Simulation summary

a-InGaO (In:Ga = 1:1), O atom (neighbours Ga at 1.88 Å (which has 4 O), Ga at 1.89 Å (4 O), In at 2.08 Å (5 O); 2.37 Å from the defect) at interstitial H (charge -1; as H on metal; nearest metals Ga at 1.7 Å, Ga at 2.2 Å, In at 2.3 Å, In at 2.9 Å and Ga at 3.1 Å)
functional: LAK on r2SCAN geometries
remark: such values missed their lab check; a learned potential made the glass; usually not the lowest form at this charge; includes a lasting rearrangement of the glass
¹⁷O quadrupole coupling C_Q (eQV_zz/h): 4.45 MHz
EFG asymmetry parameter η: 0.64

PCl⁺ formation from gaseous PHCl⁺ by neutral loss of H
functional: ωB97M-V//ωB97X-D3(BJ)
remark: not checked against measurements
dissociation energy at 0 K: 3.15 eV